| compound | case | theory | remark | result |
|---|---|---|---|---|
| amorphous oxide with a metal composition of In:Ga:Zn = 2:1:3 | Zn atom (bonded to 4 O at 1.88 to 2.07 Å), defect-free, quenched sample 1 | DFT-r2SCAN | such values missed their lab check; a learned potential made the glass | ⁶⁷Zn quadrupolar coupling constant C_Q -23.5 MHz; asymmetry η$_Q$ of the quadrupole coupling tensor 0.25 |
| amorphous phase of InGaZnO$_4$ (270 K/ps quench) | Zn atom (bonded to 4 O; 2.40 Å from the defect) at interstitial H (charge -1; as a hydroxyl; nearest metals Zn at 2.4 Å, Ga at 2.4 Å, Ga at 2.5 Å, In at 2.7 Å and Zn at 2.7 Å) | HSE06 on r2SCAN geometries | such values missed their lab check; a learned potential made the glass; the structure isn't a minimum in HSE06; it may ionize in a larger cell; metals trap two of the electrons, and in HSE06 such forms are almost never as stable as charge +1 | ⁶⁷Zn quadrupolar coupling constant C_Q -15.4 MHz |
| amorphous In-Zn oxide (In:Zn = 1:5) | Zn atom (bonded to 4 O; 3.44 Å from the defect) at interstitial H (charge -1; as H on metal; nearest metals Zn at 1.6 Å, Zn at 1.7 Å, Zn at 2.7 Å, Zn at 2.7 Å and Zn at 2.8 Å) | HSE06 on r2SCAN geometries | such values missed their lab check; a learned potential made the glass; usually not the lowest form at this charge | ⁶⁷Zn quadrupolar coupling constant C_Q 26.8 MHz |
| a-In-Zn-O (cation ratio In:Zn = 1:3) | Zn atom (bonded to 4 O; 2.45 Å from the defect) at an O vacancy holding two H (charge +2; as one H on metal and a hydroxyl; the missing O was bonded to 3 In and 1 Zn; nearest metals Zn at 2.1 Å, In at 2.1 Å, In at 2.2 Å, In at 2.7 Å and Zn at 2.8 Å) | DFT-r2SCAN | such values missed their lab check; a learned potential made the glass | ⁶⁷Zn quadrupolar coupling constant C_Q 25.1 MHz; asymmetry η$_Q$ of the quadrupole coupling tensor 0.41 |
| a-In-Zn-O (cation ratio In:Zn = 1:1) | Zn atom (bonded to 4 O at 1.97 to 2.06 Å), defect-free, quenched sample 1 | LAK on r2SCAN geometries | such values missed their lab check; a learned potential made the glass | ⁶⁷Zn quadrupolar coupling constant C_Q 20.0 MHz |
| amorphous In-Ga-Zn oxide (In:Ga:Zn = 4:2:3) | Zn atom (bonded to 4 O; 3.43 Å from the defect) at interstitial H (charge -1; as H on metal; nearest metals In at 1.9 Å, Ga at 2.0 Å, Ga at 2.1 Å, Ga at 2.8 Å and Zn at 3.4 Å) | DFT-r2SCAN | such values missed their lab check; a learned potential made the glass; usually not the lowest form at this charge | ⁶⁷Zn quadrupolar coupling constant C_Q -19.9 MHz; asymmetry η$_Q$ of the quadrupole coupling tensor 0.33 |
| amorphous In-Ga-Zn oxide (In:Ga:Zn = 1:3:6) | Zn atom (bonded to 3 O; to 4 O without the defect; 1.78 Å from the defect) at an O vacancy (charge 0; the missing O was bonded to 1 In, 2 Ga and 1 Zn; nearest metals Ga at 1.6 Å, Ga at 1.7 Å, Zn at 1.8 Å, In at 2.8 Å and Ga at 3.2 Å) | DFT-r2SCAN | such values missed their lab check; a learned potential made the glass | ⁶⁷Zn quadrupolar coupling constant C_Q 23.1 MHz; asymmetry η$_Q$ of the quadrupole coupling tensor 0.41 |
| amorphous In-Ga-Zn oxide (In:Ga:Zn = 1:3:2) | Zn atom (bonded to 4 O; 2.69 Å from the defect) at interstitial H (charge +1; as a hydroxyl; nearest metals Ga at 2.5 Å, Zn at 2.6 Å, Zn at 2.6 Å, Zn at 2.7 Å and Zn at 2.7 Å) | HSE06 on r2SCAN geometries | such values missed their lab check; a learned potential made the glass | ⁶⁷Zn quadrupolar coupling constant C_Q -12.8 MHz |